crystal; symmetry; method; modulus of rigidity (G) [GPa]; Young's modulus E [GPa]
Zr2Ir; I4/mcm; r2SCAN; 34; 93